First-principles data

Q: What does r²SCAN give for HfTi2TaN4 [#10]?
A: The DOS near E_F (about ±0.2 eV) is 0.416 states/eV per atom.

Q: What does PBE+U give for Eu3Pd4Cd8 [#225]?
A: The maximum local spin moment is 6.750 Bohr magnetons.